Simulation summary

bare tungsten(110), H2 adsorbed on a full inhibitor layer of CF3COOH (bound by CF3COOH → C2OF3* + O* + ½ H2; 3.4 per nm²), 1.48 nm² cell, gas at 10 Pa by transition-state theory on rev-vdW-DF2//r²SCAN+rVV10 (remark: r2SCAN+rVV10 missed its lab check on layers' densities and losses) -> log10 θ_mol,eq (fractional, non-reactive) at 250 °C -10.7
bare Rh(111), bis(ethylcyclopentadienyl)ruthenium adsorbed, 0.99 nm² cell by transition-state theory on rev-vdW-DF2//r²SCAN+rVV10 (remark: this method missed its lab check on desorption; crowded by its periodic images; its electronic state is in doubt; r2SCAN+rVV10's magnetism here may be an artefact; the adsorbed molecule has a nearly broken bond) -> E_a(molecular desorption, 250 °C) in the Arrhenius rate law 2.27 eV, log10 of the first-order rate constant for molecular desorption in s⁻¹ at 150 °C -8.6, log10 of the first-order rate constant for molecular desorption in s⁻¹ at 250 °C -3.4, log10 of the first-order rate constant for molecular desorption in s⁻¹ at 350 °C 0.1, log10 of the first-order rate constant for molecular desorption in s⁻¹ at 450 °C 2.6
NiAl(110) (clean surface), reaction MoO2Cl2 → MoO2Cl* + Cl* at a full inhibitor layer of aniline (bound by aniline → C6H6N* + ½ H2; 4.3 per nm²), 0.92 nm² cell, gas at 10 Pa by transition-state theory on optB88-vdW//r²SCAN+rVV10 (remark: not checked against measurements; from a constrained structure, not a true saddle; other bonds change too; the inhibitors move aside, over an unknown barrier; the product can fall back, so it assumes a further step that takes 1 s; the top may be a constrained point on the way into the layer; with estimated vibrations) -> log10 of the net rate per site in s⁻¹ at 250 °C, ignoring competing reactions -14.4, log10 of the net rate per site in s⁻¹ at 400 °C, ignoring competing reactions -14.2, log10 of the net rate per site in s⁻¹ at 550 °C, ignoring competing reactions -14.1
monoclinic HfO2(001) (aminated, bridging NH2: 3.8 nm⁻², bridging OH: 3.8 nm⁻²), reaction O-H* + MoO2Cl2 → O-MoO2Cl* + HCl at a full inhibitor layer of aniline (bound by aniline + NH2* → C6H6N* + NH3; 3.8 per nm²), 1.06 nm² cell, gas at 10 Pa by transition-state theory on HSE06-D3(BJ)//r²SCAN+rVV10 (remark: not checked against measurements; from a constrained structure, not a true saddle; the slab has a lower form; with estimated vibrations) -> log k (base 10, k in s⁻¹) for the surface reaction from the adsorbed state at 400 °C -1.9
4H-SiC(0001), with one H on each top Si atom, reaction Si-H* + Ru(dmbd)(CO)3 → Si-Ru(CO)3(dmbd·H)* (Ru(dmbd)(CO)3 = tricarbonyl(2,3-dimethylbutadiene)ruthenium), 0.98 nm² cell, gas at 10 Pa by transition-state theory on optB88-vdW//r²SCAN+rVV10 (remark: r2SCAN+rVV10 missed its lab check on sticking probabilities; on the hexagonally stacked one of this polytype's two terraces; the product can fall back, so it assumes a further step that takes 1 s; with estimated vibrations) -> log10 of the net rate per site in s⁻¹ at 150 °C, ignoring competing reactions -26.1, log10 of the net rate per site in s⁻¹ at 250 °C, ignoring competing reactions -23.6, log10 of the net rate per site in s⁻¹ at 350 °C, ignoring competing reactions -21.9, log10 of the net rate per site in s⁻¹ at 450 °C, ignoring competing reactions -20.7
TiN(100) (clean surface), MoCl5 adsorbed on a full inhibitor layer of butanoic acid (bound by nPrCOOH → C4H7O2* + ½ H2; 5.6 per nm²), 1.78 nm² cell by transition-state theory on rev-vdW-DF2//r²SCAN+rVV10 (remark: not checked against measurements; each molecule is taken to wait as the bound ion; the adsorbed precursor is ionized, so this holds only at about one per cell; with estimated vibrations) -> E_a(molecular desorption, 400 °C) in the Arrhenius rate law 1.18 eV, log10 of the first-order rate constant for molecular desorption in s⁻¹ at 250 °C 5.4, log10 of the first-order rate constant for molecular desorption in s⁻¹ at 400 °C 8.0, log10 of the first-order rate constant for molecular desorption in s⁻¹ at 550 °C 9.6
amorphous Ta2O5 with 4.7 OH per nm², carrying the product of O-H* + Mo(NMe2)4 → O-Mo(NMe2)3* + HNMe2 (with further changes of bonds), H2 adsorbed, 1.27 nm² cell by r²SCAN+rVV10 (remark: not checked against measurements; one patch of a glass that a learned potential made; the precursor's own reaction is doubtful; the slab has a lower form) -> molecular ΔE_ads (negative for binding) -0.15 eV
bare ruthenium(0001), reaction Ta(NtBu)(NMe2)3 → Ta(NtBu)(NMe2)2* + NMe2* (Ta(NtBu)(NMe2)3 = (tert-butylimido)tris(dimethylamido)tantalum) at a full inhibitor layer of butanethiol (bound by BuSH → C4H9S* + ½ H2; 5.7 per nm²), 1.57 nm² cell, gas at 10 Pa by transition-state theory on optB88-vdW//r²SCAN+rVV10 (remark: not checked against measurements; a surface atom is drawn up, over an unknown barrier; from a constrained structure, not a true saddle; with estimated vibrations) -> log k (base 10, k in s⁻¹) for the surface reaction from the adsorbed state at 250 °C -58.8